First-principles data

- hexagonal Ba-Ga-Sn compound BaGa2Sn3 [P6/mmm]: WC (remark: doubtful: it includes the strain energy of another functional's geometry) formation energy per atom -0.27 eV per atom
- orthorhombic perovskite barium plumbate: GW (G0W0@r²SCAN) (remark: doubtful) calculated band gap E_g 0.78 eV
- monoclinic SrGeAs2O8 [C2/m], lattice fixed to that of SrGeP2O8: CAM-B3LYP calculated min. direct gap 8.653 eV
- monoclinic CaPtAs2O8 [C2/m], under biaxial strain of +1% in the (001) plane: PBEsol (remark: without LO-TO splitting) highest Γ-point phonon frequency 914 cm^-1
- orthorhombic Mo3Al2GaSb3 (molybdenum aluminum gallium antimonide) [Fmm2]: r²SCAN ρ 8.382 g/cm^3, mean nearest-neighbour distance 2.770 angstrom, a 4.887 angstrom, b 14.66 angstrom, unit-cell parameter c 8.589 angstrom, average nearest-neighbor distance around Al (CN = 10) 2.841 angstrom
- trigonal NaMgAgF6 (sodium magnesium silver fluoride) [P312]: PBEsol (remark: doubtful: the cells may be in different spin or electronic states, so their differences needn't come from the stated change) lowest zone-center optical phonon frequency (negative if imaginary) -71.83 cm^-1
- cubic Zr-Au-Cu compound ZrAuCu4 [F-43m], under biaxial strain of -0.8% in the (111) plane: PBEsol (remark: without LO-TO splitting) highest Γ-point phonon frequency 345 cm^-1
- tetragonal Sc-Pd-Cu compound Sc3Pd2Cu [P4/mmm]: SG4 incompressibility 113 GPa
- cubic Cr-Fe-Pd compound CrFe4Pd [F-43m]: HSEsol calculated band gap E_g 0.00 eV
- orthorhombic Pb6S2TeSe3 [Amm2]: optB86b-vdW (remark: doubtful: the cell and its end members may not have kept one structure) energy relative to the composition-weighted average of Pb3SSe2 and Pb3STe2 in their I4/mmm forms 13.45 meV per atom
- rhombohedral Al4PAsSb2 [R3m]: PBEsol V/N 25.2 Å3/atom
- monoclinic Al8P5Sb3 [Pm], under biaxial strain of +2.25% in the (010) plane: PBEsol energy relative to the unstrained structure 10.35 meV per atom, average of the two in-plane principal stresses (tension taken as positive) 3.119 GPa
- Be2STe [I-42d]: mBJ reciprocal of the direction-averaged inverse hole effective mass 0.674 m_e
- monoclinic TaNb3B4 (tantalum niobium boride) [Cm]: r²SCAN a 6.586 angstrom, b 6.327 angstrom, unit-cell parameter c 4.665 angstrom, ρ 9.183 g/cm^3, mean nearest-neighbour distance 2.144 angstrom, angle between the a and c axes of the conventional cell 110.7 deg
- tetragonal Mg2Hg2SeTe3 [P-4m2]: PET-OMat-S (machine-learned potential) formation energy per atom -0.52 eV per atom
- CaZnTa2N2O4 [I-42m]: r²SCAN+D3(BJ) electron band mass 0.52 m_e
- RuRh2Pt [I4/mmm]: HSE06 (remark: doubtful: it includes the strain energy of another functional's geometry) formation energy per atom 0.01 eV per atom
- tetragonal LiBiOSe [P4/nmm], under biaxial strain of -1.5% in the (001) plane: PBEsol total (electronic + ionic) dielectric constant 44.2
- tetragonal Hf-Rh-Ni-Zn compound HfRhNiZn [I-4m2]: PBEsol (remark: without LO-TO splitting) highest Γ-point phonon frequency 200 cm^-1
- tetragonal V-Mo-Rh compound V3Mo2Rh [P4/mmm]: PET-OMAD-S (machine-learned potential) isotropic shear modulus μ (Hill approximation) 64.67 GPa, Hill-averaged Young's modulus 176.8 GPa, elastic stiffness c11 322.3 GPa, elastic stiffness c12 190.8 GPa, elastic stiffness c13 148.9 GPa, elastic stiffness c33 368.9 GPa
- AlPbO3 [P-31m]: PBE0-1/3+SOC V/N 14.4 Å3/atom
- InGa2Al3As4Sb2 [Cm], +3% uniaxial strain along [100]: r²SCAN V/N 26.2 Å3/atom
- tetragonal MgHg3S4 (magnesium mercury sulfide) [I-42m]: PET-OMat-S+D3(BJ) (machine-learned potential) incompressibility 57 GPa
- Ga5NAs4 [I-4m2]: GW (G0W0@r²SCAN) calculated min. direct gap 0.815 eV
- Ca2AlGa3Te8 [Pm]: PBEsol reciprocal of the direction-averaged inverse hole effective mass 0.414 m_e, isotropic shear modulus μ (Hill approximation) 17.29 GPa, Hill-averaged Young's modulus 43.47 GPa, maximum zone-centre vibrational frequency of the computational cell 321.9 cm^-1, energy relative to the composition-weighted average of CaAl2Te4 and CaGa2Te4 in their Cccm forms 0.396 meV per atom, Poisson's ratio (Hill) 0.257
- RbNa2TaSe4 [I-42m]: LC-ωPBE+SOC calculated band gap E_g 7.58 eV
- cubic NiCuTe (nickel copper telluride) [F-43m], under biaxial strain of -2% in the (001) plane: r²SCAN calculated band gap E_g 0.00 eV
- tetragonal TiVGe (titanium vanadium germanide) [I4/mmm], +0.5% [100] uniaxial strain: MACE-MPA-0 (machine-learned potential) lowest zone-center optical phonon frequency (negative if imaginary) 127.2 cm^-1
- rhombohedral CaMnF6 (calcium manganese fluoride) [R-3], under biaxial strain of +1% in the (0001) plane: PBEsol maximum atom-resolved spin moment 2.477 μ_B, energy relative to the unstrained structure 0.095 meV per atom, average of the two in-plane principal stresses (tension taken as positive) 0.119 GPa
- monoclinic tungstic oxide [P2_1/c], +2% [010] uniaxial strain: PBEsol (remark: doubtful: the cells may differ in a second way, such as a distortion that only some of them made, so their differences needn't come from the stated change) energy relative to the unstrained structure 1.627 meV per atom, uniaxial stress (+ tensile, − compressive) 1.434 GPa
- orthorhombic Zr-Au-Ag-Zn compound ZrAuAgZn [Imm2]: optPBE-vdW N(E) within ~0.4 eV of E_F 0.440 states/eV per atom
- tetragonal RbKCa2P2 (rubidium potassium calcium phosphide) [P4mm]: PBEsol θ_D from elastic constants 232.0 K